Calculated properties

A two-dimensional (2D) nanosheet of CoC₂N₂S₂ (in-plane uniaxial ε = +6%, ⊥ shortest lattice translation, other dimensions kept constant) was studied in MACE-MPA-0 (machine-learned potential), where its wavenumber of the lowest-lying optical phonon at the Brillouin zone centre (negative if imaginary) equals 146.6 cm^-1.
Ti4GaAl3 (space group Cmmm) was studied in PET-OMAD-S (machine-learned potential), where its wavenumber of the lowest-lying optical phonon at the Brillouin zone centre (negative if imaginary) equals 144.6 cm^-1.
Within MACE-MPA-0 (machine-learned potential), AgLiSO4 (space group P63) is found to have a wavenumber of the lowest-lying optical phonon at the Brillouin zone centre (negative if imaginary) of -104.6 cm^-1.
SnSi₅ (space group Imm2) was studied in PBE, where its wavenumber of the lowest-lying optical phonon at the Brillouin zone centre (negative if imaginary) equals 93.78 cm^-1.
Within PW91, CdZnSSe (space group P3m1) is found to have a wavenumber of the lowest-lying optical phonon at the Brillouin zone centre (negative if imaginary) of 51.49 cm^-1.
Ni (space group P6₃/mmc) was studied in PBEsol, where its wavenumber of the lowest-lying optical phonon at the Brillouin zone centre (negative if imaginary) equals 104.7 cm^-1.
Y2ScAlN4 (space group R-3m) was studied in PET-OMAD-S (machine-learned potential), where its wavenumber of the lowest-lying optical phonon at the Brillouin zone centre (negative if imaginary) equals 102.1 cm^-1.
Within revPBE, ordered Cs₀.₅Na₀.₅F (space group R3̄m) is found to have a wavenumber of the lowest-lying optical phonon at the Brillouin zone centre (negative if imaginary) of 85.03 cm^-1.